Simulation summary

At the DFT-r2SCAN level, trigonal CaScPt2Ga2 intermetallic (space group P-3m1, No. 164) shows a ρ of 8.802 g cm⁻³, an avg. NN distance rNN of 2.706 Å, a cell length a of 4.372 Å, a lattice parameter c of 7.006 Å and a ⟨d⟩ from the Ca site to its 14 NNs of 3.293 Å.

According to DFT-PBEsol, monoclinic GeSe2Sn (space group Cm, No. 8) has a ρ of 6.068 g cm⁻³, an avg. NN distance rNN of 2.758 Å, a cell length a of 7.075 Å, a lattice constant b of 4.055 Å, a lattice parameter c of 7.060 Å and a conventional unit cell angle β of 109.3 °.

At the DFT-r2SCAN level, orthorhombic GeO4Sr2 (space group Ama2, No. 40) shows a ρ of 4.770 g cm⁻³, an avg. NN distance rNN of 1.940 Å, a cell length a of 7.915 Å, a lattice constant b of 9.330 Å, a lattice parameter c of 5.881 Å and a shortest interatomic distance involving Sr of 2.355 Å.

According to DFT-r2SCAN, triclinic GaOPS2Se (space group P1, No. 1) has a ρ of 3.261 g cm⁻³, an avg. NN distance rNN of 1.884 Å, a cell length a of 5.267 Å, a lattice constant b of 5.634 Å, a lattice parameter c of 5.797 Å and an average bond length from S to its 2 closest atoms of 2.169 Å.

According to DFT-r2SCAN, cubic AsBaO6ScSr (space group F-43m, No. 216) has a ρ of 5.910 g cm⁻³, an avg. NN distance rNN of 2.069 Å, a cell length a of 7.913 Å and a ⟨d⟩ from the Sc site to its 6 NNs of 2.101 Å.

At the DFT-PBEsol level, orthorhombic thallium gallium selenide TlGaSe2 (space group Pmn21, No. 31) shows a ρ of 7.309 g cm⁻³, an avg. NN distance rNN of 2.498 Å, a cell length a of 3.987 Å, a lattice constant b of 4.597 Å, a lattice parameter c of 10.71 Å and a ⟨d⟩ from the Tl site to its 4 NNs of 2.809 Å. When TlGaSe2 (C2/c) is measured, the density is 6.4 g/cm³.

According to DFT-r2SCAN, monoclinic La4Pt4MgCd intermetallic (space group C2/m, No. 12) has a ρ of 10.19 g cm⁻³, an avg. NN distance rNN of 2.871 Å, a cell length a of 7.582 Å, a lattice constant b of 8.594 Å, a lattice parameter c of 7.580 Å and a conventional unit cell angle β of 103.6 °.

At the DFT-r2SCAN level, tetragonal HfCu2Zn intermetallic (space group P4/mmm, No. 123) shows a ρ of 10.28 g cm⁻³, an avg. NN distance rNN of 2.719 Å and a ⟨d⟩ from the Cu site to its 12 NNs of 2.776 Å.